Calculated properties

1. La2GaTe (space group R-3m): DFT (PBEsol) Debye temperature ΘD from the average sound velocity 196.5 K
2. Cd5S4Se (space group I4/m), [001] axis strained uniaxially by -1%: TM theoretical minimum direct band gap 0.768 eV
3. La3CoO (space group Pm-3m): MACE-MPA-0 (machine-learned potential) K0 55 GPa
4. Mn2AgAl3 (space group P4/mmm): SCAN+rVV10 (remark: doubtful: it includes the strain energy of another functional's geometry) ΔHf -0.28 eV per atom
5. Pb3ZnS2Se2 (space group R3m): DFT (PBEsol) ρ 7.752 g cm⁻³, ⟨dNN⟩ 2.835 Å, cell parameter a 4.083 Å, unit cell dimension c 40.47 Å, mean bond length between the Zn site and its 6 nearest neighbours 2.691 Å
6. Ca2Pt2GaSn3 (space group Cm), at a pressure of 1.5 GPa: HSE06 hybrid DFT V/N 21.4 Å³/atom
7. Cs2YScSe4 (space group P-3m1): PET-MAD-S 1.6 (machine-learned potential) V/N 30.9 Å³/atom
8. ReMn2Ga (space group Fm-3m): MACE-MPA-0 (machine-learned potential) longitudinal wave velocity of the polycrystalline aggregate 5.091 km s⁻¹, transverse acoustic velocity vT in polycrystalline form 2.369 km s⁻¹, Debye temperature ΘD from the average sound velocity 336.9 K
9. K2MnBr4 (space group I4/mmm): MACE-MPA-0 (machine-learned potential) (remark: not the ground state) stiffness matrix element C44 6.47 GPa, Hill-averaged Poisson ratio 0.307, longitudinal wave velocity of the polycrystalline aggregate 2.936 km s⁻¹, transverse acoustic velocity vT in polycrystalline form 1.550 km s⁻¹, Debye temperature ΘD from the average sound velocity 158.8 K
10. V4Rh4As3P (space group Pm): DFT (PBEsol) N(E) within ~0.4 eV of EF 0.730 states/eV per atom, electron spin polarization in an energy window around EF 25.80 %, maximum atom-resolved spin moment 0.876 Bohr magnetons
11. 2H-SnS2 (space group P-3m1), +1.2% shear strain between [1-100] and [11-20]: DFT-LDA (remark: doubtful) effective mass of electrons 0.42 mₑ
12. CsBrCl2 (cesium dichlorobromide) (space group P63/mmc), under biaxial strain of +3% in the (0001) plane, other dimensions fixed: GLLB-SC theoretical bandgap 4.75 eV
13. Na2NiO2 (space group Immm), (100) plane strained biaxially by -1%: mBJ effective mass of electrons 2.09 mₑ
14. NaMgSbI6 (space group P312): r2SCAN meta-GGA stiffness matrix element C33 20.66 GPa, stiffness matrix element C44 5.49 GPa, Hill-averaged Poisson ratio 0.299, longitudinal wave velocity of the polycrystalline aggregate 2.413 km s⁻¹, transverse acoustic velocity vT in polycrystalline form 1.291 km s⁻¹, Debye temperature ΘD from the average sound velocity 126.2 K
15. AgCuIn2 (space group P-6m2), lattice fixed to that of PdCuIn2: HISS theoretical bandgap 0.00 eV
16. CrV3P4 (space group Pm): r2SCAN meta-GGA cell parameter a 5.436 Å, unit cell dimension b 3.155 Å, unit cell dimension c 6.061 Å, ρ 5.252 g cm⁻³, ⟨dNN⟩ 2.320 Å, cell angle beta (conventional cell) 90.27 degrees
17. Ba2In2O5 (space group Ima2): SCAN effective mass of electrons 0.27 mₑ
18. pyrochlore indium germanate: r2SCAN meta-GGA cell parameter a 9.754 Å, ρ 6.970 g cm⁻³, ⟨dNN⟩ 1.949 Å
19. Ti2AlC MAX phase (space group P63/mmc), [1-100] axis strained uniaxially by -1%: r2SCAN meta-GGA theoretical bandgap 0.00 eV [experimental value: unstrained Ti2AlC (MAX phase, P63/mmc): band gap 0 eV (a metal, no gap)]
20. In3AlN2As2 (space group Pm), on the lattice of Ga3AlN2As2: LAK N(E) within ~0.2 eV of EF 0.114 states/eV per atom
21. HfPdFeGa (space group I-4m2), sheared by +2.4% between the [001] and [110] axes: r2SCAN meta-GGA magnetic moment 0.00 Bohr magnetons per atom
22. ScPd4ZnGa2 (space group I-4m2): PET-MAD-S 1.6 (machine-learned potential) ΔHf -0.72 eV per atom
23. La2BiTe (space group Pmmn): r2SCAN meta-GGA N(E) within ~0.4 eV of EF 0.522 states/eV per atom, total energy with respect to the I41/amd-ordered phase 4.020 meV atom⁻¹
24. Au6Cu5 (space group Immm): EAM (force field) V/N 14.9 Å³/atom
25. Fe2Ni9Pb (space group P4/mmm): PBEsol+DMFT max. long-lived d moment (PM state) 2.597 Bohr magnetons, largest instantaneous d-shell magnetic moment 2.800 Bohr magnetons
26. MgHfTiO5 (space group Cmc21): DFT (PBEsol) (remark: doubtful) effective mass of electrons 2.41 mₑ
27. Ba2HgSbBi (space group Cmc21), (001) plane strained biaxially by +1.5%: HSE06 hybrid DFT theoretical bandgap 0.26 eV
28. Li4FeAs2 (space group Immm): DFT (PBEsol) E_Hill 14.36 GPa, Hill-averaged Poisson ratio 0.325, longitudinal wave velocity of the polycrystalline aggregate 2.906 km s⁻¹, transverse acoustic velocity vT in polycrystalline form 1.478 km s⁻¹, Debye temperature ΘD from the average sound velocity 175.1 K
29. ZnMg5Se4Te2 (space group P3m1): HSE06 hybrid DFT theoretical bandgap 1.78 eV
30. HgO (space group P3221), +2% uniaxial strain along [11-20]: HSE06+D3 ρ 10.31 g cm⁻³, average lateral strain -0.467 % [experimental value: unstrained HgO (trigonal, P3121): density 11.14 g/cm³]
31. In3Te2 (space group R-3m), at a pressure of 2 GPa: DFT-LDA N(E) within ~0.2 eV of EF 0.334 states/eV per atom
32. Ag3Cu4 (space group I4/mmm), under biaxial strain of -3% in the (001) plane, other dimensions fixed: EAM (force field) (remark: doubtful: it relaxed to a cell whose proportions differ from the given one's by over 8%) energy relative to the unstrained structure 25.68 meV atom⁻¹, mean biaxial stress (tension positive) -10.81 GPa